[r2SCAN] WPBr [P6̄m2], with the lattice vectors of WPI: density of states N(E) averaged over approximately EF ± 0.2 eV = 0.983 states/eV per atom
[PBE] NbW [Cmmm], uniaxially strained by -1.5% along [010]: density of states N(E) averaged over approximately EF ± 0.2 eV = 0.648 states/eV per atom, average electron speed at the Fermi level = 7.280 10⁵ m/s, strain energy = 2.084 meV per atom, uniaxial stress (tension positive) = -2.795 GPa
[PBE] NaLaRu2O6 [Amm2], +3% biaxial strain in the (001) plane, other dimensions held: density of states N(E) averaged over approximately EF ± 0.2 eV = 0.549 states/eV per atom, degree of spin polarisation around EF = 0.42 %, maximum local spin moment = 0.488 μB, strain energy = 24.64 meV per atom, average in-plane stress (tensile positive) = 10.69 GPa
[r2SCAN] TaNb₃C₄ [Pmmm], uniaxially strained by +3% along [001]: density of states N(E) averaged over approximately EF ± 0.2 eV = 0.336 states/eV per atom, strain energy = 13.63 meV per atom, uniaxial stress (tension positive) = 13.00 GPa
[PBEsol] BaSrRu₂O₆ [Amm2]: density of states N(E) averaged over approximately EF ± 0.2 eV = 0.643 states/eV per atom
[vdW-DF-cx] CaF2-type NiSi₂: density of states N(E) averaged over approximately EF ± 0.2 eV = 0.297 states/eV per atom, average electron speed at the Fermi level = 6.912 10⁵ m/s, VRH shear modulus G = 49.82 GPa, Hill Young's modulus EH = 134.1 GPa, elastic stiffness c11 = 186.1 GPa, elastic stiffness c12 = 124.7 GPa
[SCAN] B2 MgAg [Pm3̄m], under 4 GPa pressure: density of states N(E) averaged over approximately EF ± 0.2 eV = 0.259 states/eV per atom, average electron speed at the Fermi level = 13.60 10⁵ m/s
[r2SCAN] PbMo₃C₂Ge₂ [Cmm2]: density of states N(E) averaged over approximately EF ± 0.2 eV = 0.632 states/eV per atom
[LDA] Cu₂SeTe [P6̄m2], uniaxially strained by -0.8% along [0001]: density of states N(E) averaged over approximately EF ± 0.2 eV = 0.539 states/eV per atom, average electron speed at the Fermi level = 6.865 10⁵ m/s
[LDA] MoReSe₃Te [P3m1], under 1.5 GPa pressure: density of states N(E) averaged over approximately EF ± 0.2 eV = 0.597 states/eV per atom, degree of spin polarisation around EF = 3.98 %, maximum local spin moment = 0.176 μB
[PBE] Hf₂ZrMoN₄ [P3m1], under 5 GPa pressure: density of states N(E) averaged over approximately EF ± 0.2 eV = 0.382 states/eV per atom
[PBE] ScMnCo [Imma] (remark: not the ground state): density of states N(E) averaged over approximately EF ± 0.2 eV = 0.915 states/eV per atom, degree of spin polarisation around EF = 5.33 %, maximum local spin moment = 0.908 μB
[WC] PbCaFeNbO₆ [F4̄3m]: density of states N(E) averaged over approximately EF ± 0.2 eV = 0.414 states/eV per atom, degree of spin polarisation around EF = -98.43 %, maximum local spin moment = 0.953 μB
[PBE] RuPt₄ [I4/mmm], (001)-plane biaxial strain: -1.5% (remark: doubtful): density of states N(E) averaged over approximately EF ± 0.2 eV = 1.210 states/eV per atom, strain energy = 7.919 meV per atom
[LAK] fcc Cu: density of states N(E) averaged over approximately EF ± 0.2 eV = 0.291 states/eV per atom, average electron speed at the Fermi level = 11.46 10⁵ m/s
[PBE] B₂NSb [R3m]: density of states N(E) averaged over approximately EF ± 0.2 eV = 0.205 states/eV per atom, average electron speed at the Fermi level = 4.641 10⁵ m/s
[PBE] W [Im-3m]: density of states N(E) averaged over approximately EF ± 0.2 eV = 0.452 states/eV per atom, average electron speed at the Fermi level = 7.936 10⁵ m/s, VRH shear modulus G = 147.7 GPa, Hill Young's modulus EH = 381.5 GPa, elastic stiffness c11 = 512.1 GPa, elastic stiffness c12 = 202.2 GPa; vs lab value: shear modulus 150 GPa, Young's modulus 411 GPa (isotropic), C11 522.39 GPa (cubic, single crystal, 297 K), C12 204.5 GPa (single crystal, 298 K)
[optB86b-vdW] Ru₃PtVSi₅ [P4mm]: density of states N(E) averaged over approximately EF ± 0.2 eV = 0.393 states/eV per atom
[PBE] HfN [P6₃/mmc], uniaxially strained by +3.6% along [0001]: density of states N(E) averaged over approximately EF ± 0.2 eV = 0.300 states/eV per atom, strain energy = 22.88 meV per atom, uniaxial stress (tension positive) = 16.74 GPa
[WC] ThGeSe [I4/mmm], uniaxially strained by -2.4% along [100]: density of states N(E) averaged over approximately EF ± 0.2 eV = 0.179 states/eV per atom
[LAK] PtPdSi₂ [Pmc2₁], uniaxially strained by +0.75% along [010]: density of states N(E) averaged over approximately EF ± 0.2 eV = 0.236 states/eV per atom
[PBE] CoNiO3 [R-3]: density of states N(E) averaged over approximately EF ± 0.2 eV = 0.401 states/eV per atom, degree of spin polarisation around EF = 95.83 %, maximum local spin moment = 0.841 μB
[revPBE] Ta₂S₅ [I4/mmm]: density of states N(E) averaged over approximately EF ± 0.2 eV = 0.436 states/eV per atom
[r2SCAN] NbWO₄ [Cmmm], uniaxial ε_[100] = -2.4%, ε⊥ = 0 (remark: doubtful: the average over energy may be far from the value at the Fermi level itself, and can even change the other way): density of states N(E) averaged over approximately EF ± 0.2 eV = 0.467 states/eV per atom